GaAlInP2Sb (space group Cm)
functional: HSE06
remark: doubtful: the gap is so narrow that the bands may be inverted
hole mass (harmonic mean over directions): 0.180 m_e

Tl2SnPbBr6 (space group R3)
functional: GLLB-SC
hole mass (harmonic mean over directions): 0.415 m_e

MgGeP2O8 (space group C2/m)
functional: LDA
remark: doubtful
hole mass (harmonic mean over directions): 1.802 m_e

B3PAsSb (space group P3m1)
functional: r2SCAN
hole mass (harmonic mean over directions): 0.253 m_e

Mg5STe4 (space group I-4)
functional: r2SCAN+rVV10
hole mass (harmonic mean over directions): 0.632 m_e

Sn2AlLiO6 (space group R3)
functional: mBJ
remark: doubtful
hole mass (harmonic mean over directions): 2.529 m_e

SnMg2SiN4 (space group I-4)
functional: LDA
hole mass (harmonic mean over directions): 1.059 m_e

Ca5MgS6 (space group C2/m)
functional: r2SCAN
hole mass (harmonic mean over directions): 0.530 m_e

Cs5H3F2 (space group C2/m)
functional: PBEsol
remark: doubtful
hole mass (harmonic mean over directions): 1.517 m_e

GaNaSe2 (space group I-42d)
functional: r2SCAN
hole mass (harmonic mean over directions): 0.533 m_e
highest zone-centre vibration of the computed cell: 254.5 cm⁻¹

InB4P4Sb (space group I-4)
functional: LDA
hole mass (harmonic mean over directions): 0.463 m_e

Ga2BP3 (space group P3m1)
functional: PBEsol
hole mass (harmonic mean over directions): 0.241 m_e
shear modulus (Hill average): 65.11 GPa
Young's modulus (Hill average): 160.8 GPa
elastic constant C11: 183.7 GPa
elastic constant C12: 54.75 GPa

Mo2S3Te (space group Pm)
functional: rVV10
hole mass (harmonic mean over directions): 1.000 m_e
shear modulus (Hill average): 30.01 GPa
Young's modulus (Hill average): 75.08 GPa
Poisson's ratio (Hill average): 0.251

ZnSrO2 (space group Cmcm)
functional: PBEsol
remark: doubtful
hole mass (harmonic mean over directions): 1.084 m_e

Mo3WO12 (space group Pm)
functional: HISS
remark: doubtful
hole mass (harmonic mean over directions): 1.328 m_e

Li2KSb (space group R-3m)
functional: mBEEF
hole mass (harmonic mean over directions): 0.367 m_e

HfMnO3 (space group R-3)
functional: vdW-DF-cx
remark: doubtful
hole mass (harmonic mean over directions): 4.125 m_e

Zn5STe4 (space group I-4m2)
functional: r2SCAN
hole mass (harmonic mean over directions): 0.257 m_e

Hg3CdF8 (space group Pm)
functional: PBEsol
remark: doubtful
hole mass (harmonic mean over directions): 4.718 m_e

SnLa2CaO6 (space group R3)
functional: LDA
hole mass (harmonic mean over directions): 1.417 m_e

CsHSe (space group Pm)
functional: r2SCAN+rVV10
remark: doubtful
hole mass (harmonic mean over directions): 0.892 m_e

GaLiSe2 (space group P-4m2)
functional: PBEsol+SOC
hole mass (harmonic mean over directions): 0.393 m_e

In3GaSe2S2 (space group R3m)
functional: r2SCAN+D3(BJ)
hole mass (harmonic mean over directions): 0.323 m_e

Rh4SbAs3Se4 (space group R3)
functional: r2SCAN
hole mass (harmonic mean over directions): 0.361 m_e
highest zone-centre vibration of the computed cell: 276.0 cm⁻¹
energy of mixing from RhSbSe and RhAsSe in the P213 structure: 20.68 meV/atom

GaCuMg2Se4 (space group I-42m)
functional: LDA
hole mass (harmonic mean over directions): 0.377 m_e

AuIrS2 (space group R-3m)
functional: r2SCAN
hole mass (harmonic mean over directions): 0.598 m_e

ThNa2Sb2 (space group P-3m1)
functional: mBJ
remark: doubtful
hole mass (harmonic mean over directions): 0.923 m_e

AuCs3Br2 (space group I4/mmm)
functional: mBEEF
hole mass (harmonic mean over directions): 1.185 m_e

Ga3InBP5 (space group R3m)
functional: r2SCAN
hole mass (harmonic mean over directions): 0.278 m_e

Ti2Hg3Cs2S8 (space group P-1)
functional: r2SCAN
remark: doubtful
hole mass (harmonic mean over directions): 2.707 m_e

MgIn2Cl4 (space group C2/m)
functional: PBEsol
hole mass (harmonic mean over directions): 1.179 m_e
shear modulus (Hill average): 7.63 GPa
Young's modulus (Hill average): 18.95 GPa
highest zone-centre vibration of the computed cell: 286.2 cm⁻¹
Poisson's ratio (Hill average): 0.242
longitudinal speed of sound in a polycrystal: 2.488 km/s

Nb2LiNaS4 (space group P-3m1)
functional: LDA
hole mass (harmonic mean over directions): 0.592 m_e
shear modulus (Hill average): 60.30 GPa
Young's modulus (Hill average): 148.1 GPa
elastic constant C11: 195.9 GPa
elastic constant C12: 55.93 GPa